Calculated properties

ωB97M-V//ωB97X-D3(BJ) run on gas-phase dissociation ScCl3(NCMe)⁻ → ScCl3⁻ + MeCN, NCMe: acetonitrile (remark: not checked against measurements) finished: ΔE_diss(0 K) = 0.76 eV
PW6B95-D3(BJ)//ωB97X-D3(BJ) run on oxidative addition RhCl(PF3)2(g) + N2H4(g) → Rh(NH2)2Cl(PF3)2(g) (remark: the same calculation in ωB97M-V missed its lab check on activation energies; spin-contaminated) finished: ΔH‡(298 K) relative to separated reactants on the singlet surface = 52.7 kJ/mol
rev-vdW-DF2//r2SCAN+rVV10 run on pristine Al(111) surface, reaction RuO4 → RuO3* + O* (dissociative adsorption), 1.10 nm² supercell (remark: r2SCAN+rVV10 missed its lab check on barriers; a higher saddle may lie on the way; a lower path may exist; other bonds change too; the saddle covers only a later part of the step) finished: activation energy from the start of the reaction path = 0.76 eV, ETS relative to separated reactants = -8.67 eV, reverse activation energy = 1.56 eV
HSE06 run on beta-Si3N4 [P63/m], interstitial Ag, in its lowest form at each charge (remark: the supercell may bias an open shell's anisotropy; not checked against measurements) finished: (+1/0) charge transition level above the VBM at -1.5% hydrostatic volume change = 4.513 eV, (+1/0) charge transition level above the VBM at +1.5% hydrostatic volume change = 4.471 eV, (+1/0) charge transition level above the VBM at -2% biaxial strain in the (001) plane = 4.509 eV, (+1/0) charge transition level above the VBM at +2% biaxial strain in the (001) plane = 4.454 eV, ε(+1/0) − E_VBM for the lowest-energy orientation under [100] uniaxial stress at -1% strain = 4.489 eV, ε(+1/0) − E_VBM for the lowest-energy orientation under [100] uniaxial stress at +1% strain = 4.481 eV
r2SCAN+rVV10 run on polar orthorhombic (Pca21) Hf0.5Zr0.5O2 with C on 12.5% of the cation sites, zero stress, single Hf14Zr14C4O64 SQS, single domain, axis 1 ∥ long axis, axis 3 ∥ P (fluorite reference) (remark: not checked against measurements) finished: stiffness tensor element c11 = 289 GPa, stiffness tensor element c22 = 302 GPa, stiffness tensor element c33 = 323 GPa, stiffness tensor element c23 = 107 GPa, stiffness tensor element c13 = 100 GPa, stiffness tensor element c12 = 115 GPa
ωB97X-D3(BJ) run on gaseous Mg(O2CH)2⁺, doublet, rearranged, cation of: bis(formato)magnesium finished: zero-point energy = 1.252 eV
r2SCAN-D4//ωB97X-D3(BJ) run on gas-phase dissociative electron attachment e⁻ + SiH3(OiPr) → SiH3 + OiPr⁻ (remark: not checked against measurements) finished: Eth (thermochemical, 0 K) = 2.74 eV
r2SCAN with semicore states run on amorphous mixed oxide of indium, gallium and zinc in the atomic proportions 1:1:4, Zn atom (bonded to 4 O at 1.97 to 2.09 Å), no defects, quench #1 (remark: such values missed their lab check; a learned potential made the glass; the sign means little, as η is near 1) finished: electric quadrupole interaction constant C_Q(⁶⁷Zn) = -11.6 MHz
RPBE//r2SCAN+rVV10 run on pristine Ru(0001), H2 adsorbed on a full inhibitor layer of hexafluoroacetylacetone (enol) (bound by Hhfac → C5HO2F6* + ½ H2; 2.5 per nm²), surface cell area 1.57 nm² (remark: r2SCAN+rVV10 missed its lab check on layers' densities and losses; the adsorbed molecule has a nearly broken bond) finished: energy change on adsorption of the intact molecule (negative if bound) = -0.13 eV
transition-state theory on r2SCAN-D4//PBE0-D3(BJ) run on gas-phase reaction Ru(EtCp)2 + H2 → Ru(EtCp)H + EtCpH (remark: not checked against measurements; the saddle lies below the separated products; oxidative addition wasn't searched) finished: log10 of the rate per molecule in s⁻¹ at a co-reactant partial pressure of 100 Pa and 200 °C = -26.8, log10 of the rate per molecule in s⁻¹ at a co-reactant partial pressure of 100 Pa and 300 °C = -20.1, log10 of the rate per molecule in s⁻¹ at a co-reactant partial pressure of 100 Pa and 400 °C = -15.4
r2SCAN+rVV10 run on Mo(100) + 10.1 Cl/nm² (adsorbed on the bare surface), reaction 1/2 Cl2(g) → Cl(surface), 0.79 nm² supercell (remark: this method missed its lab check; r2SCAN+rVV10's magnetism here may be an artefact) finished: mean energy change of the reaction on going from zero to this coverage = -3.05 eV, interval-averaged reaction energy (coverage from 7.6/nm² to the current coverage) = -2.37 eV
r2SCAN run on Si [Fd-3m], interstitial N at the 90° Shockley partial, Burgers vector 1/6⟨112⟩, line along ⟨110⟩, glide plane (111), core structure: glide set, with the double-period reconstruction, one defect per 15.4 Å of line (remark: not checked against measurements) finished: Fermi level above the bulk VBM at which the defect at the core changes between charge states +1 and 0 = 0.23 eV, Fermi level above the bulk VBM at which the defect in the bulk changes between charge states +1 and 0 = 0.24 eV, Fermi level above the bulk VBM at which the defect in the bulk changes between charge states 0 and -1 = 0.57 eV
r2SCAN run on amorphous In-Ga-Zn oxide (In:Ga:Zn = 1:3:2), Ga atom (with a share of the trapped electrons; neighbours O at 1.89, 1.90 and 1.99 Å; nearest metal Ga at 2.45 Å; 3.46 Å from the defect) at interstitial H (charge -1; as a hydroxyl; nearest metals Ga at 2.4 Å, Zn at 2.7 Å, Ga at 2.9 Å, In at 3.1 Å and In at 3.2 Å) (remark: such values missed their lab check; a learned potential made the glass; metals trap two of the electrons, and in HSE06 such forms are almost never as stable as charge +1; includes a lasting rearrangement of the glass) finished: ⁷¹Ga quadrupole coupling C_Q (eQV_zz/h) = 31.9 MHz, quadrupolar asymmetry = 0.82
ωB97M-V//ωB97X-D3(BJ) run on gas-phase dissociation MoF5(SH)⁺ (rearranged) → MoF5 + SH⁺ (remark: not checked against measurements) finished: ΔE_diss(0 K) = 1.71 eV
LAK on r2SCAN geometries run on amorphous In-Zn mixed oxide with a molar In-to-Zn ratio of 1:1, In atom (bonded to 5 O; 3.47 Å from the defect) at an O vacancy (charge +2; the missing O was bonded to 2 In and 2 Zn; nearest metals Zn at 2.3 Å, In at 2.5 Å, In at 2.7 Å, Zn at 3.1 Å and Zn at 3.2 Å) (remark: such values missed their lab check, which had only other elements; a learned potential made the glass) finished: quadrupole coupling constant C_Q of ¹¹⁵In = -306 MHz
scalar-relativistic r2SCAN run on isolated neutral Mo–Xe diatomic system, energetically lowest electronic state obtained finished: E_HOMO at R = 2.4 Å = -3.26 eV, E_HOMO at R = 2.6 Å = -3.51 eV, E_HOMO at R = 2.8 Å = -3.77 eV, E_HOMO at R = 3 Å = -4.01 eV, E_HOMO at R = 3.25 Å = -4.27 eV, E_HOMO at R = 3.5 Å = -4.48 eV
r2SCAN run on H-decorated O vacancy near the interface of amorphous Al2O3 on amorphous In3GaZn2O8, 5.2 Å from interface 1 on the amorphous Al2O3 side (remark: one site in one model; a nearby site is lower; a lower state of another sort isn't counted; a lower structure may be missing; the passivant doesn't stay bonded at the defect; includes a wider rearrangement of the stack; not checked against measurements) finished: E_reaction (passivation, H2 reservoir) at EF = E_midgap of amorphous In3GaZn2O8, negative for exothermic = -2.06 eV
optB86b-vdW run on an antiparallel bilayer of PtS2 on GaS in AbbA BaC stacking, sites lettered from the bottom, anions in capitals, strained to a common lattice (remark: not checked against measurements; sensitive to the choice of valence shells) finished: interlayer gap Δz between the interfacial atomic planes = 3.074 Å
r2SCAN run on a-InGaZnO4 model prepared by cooling at 3 K/ps, Ga atom (bonded to 5 O; 3.81 Å from the defect) at an O vacancy holding one H (charge +1; as H on metal; the missing O was bonded to 1 In, 1 Ga and 2 Zn; nearest metals Ga at 1.9 Å, Zn at 2.1 Å, Zn at 2.5 Å, In at 2.6 Å and Ga at 3.5 Å) (remark: not checked against measurements; a learned potential made the glass; without the cell's charged background, about 0.2 eV higher per unit of positive charge; with the core hole its sign may differ) finished: Ga 1s binding energy shift in the initial-state approximation, relative to the Ga mean in the pristine film = -0.41 eV, initial-state Ga 1s core-level shift (CLS) from the same atom's binding energy in the pristine structure = -0.02 eV
PBEsol run on wurtzite GaN with Be on 4.17% of the cation sites and Sn on 4.17% of the cation sites, stress-free, one quasi-random Ga44Be2Sn2N48 cell (remark: the same calculation in r2SCAN+rVV10 missed its lab check) finished: high-frequency relative permittivity ε∞ perpendicular to c = 5.94, electronic dielectric constant along [0001] = 6.14
PBE0-D3(BJ)/SMD//B3LYP-D4 run on Ge–Si bond oxidation in Ge(OH)3-SiH3 (SiGe model cluster) by aqueous HO2⁻, 3 additional explicit water molecules, 1 M etchant, stepwise oxidation, alternative to the lowest pathway found (remark: this method missed its lab check; ωB97M-V's barriers for Ge and SiGe are far above those from measured etch rates) finished: Gibbs free energy of activation ΔG‡ at 25 °C for the greatest climb from the reactants or any previously reached minimum = 65.2 kJ/mol
HSE06 (relaxed in HSE06) run on N on O's site in amorphous In-Ga-Zn oxide (In:Ga:Zn = 2:1:1), at an O site originally bonded to Zn at 1.91 Å, Zn at 1.95 Å, In at 2.18 Å, In at 2.28 Å, Fermi level at the conduction band minimum, against ½N2 and ½O2 (remark: a learned potential made the glass; not checked against measurements, and a related check on crystals missed; one site in one model) finished: formation energy in charge state +1 = 5.74 eV, formation energy in charge state 0 = 4.76 eV, formation energy in charge state -1 = 4.02 eV
r2SCAN with HSE06 band edges run on ordered Hf0.5Zr0.5O2 [Cmmm], Bi_Hf (remark: such peaks were too low in GaN; this method missed its lab check on levels) finished: vertical emission energy for radiative electron capture by the +1 state = 2.14 eV
RPBE ΔSCF on r2SCAN+rVV10 geometries run on bare Ir(111) surface, O atom (bonded to Mo, and to Ir of the surface) of intact adsorbed MoO2Cl2, adsorbate coverage of 0.98 per nm² (remark: not checked against measurements; partly dissociated, with a bond stretched by over 18%; at best metastable, as a reacted form is lower) finished: O 1s binding energy shift relative to O bonded to Mo in gas-phase MoO2Cl2 (work function of the adsorbate-free surface added) = -3.18 eV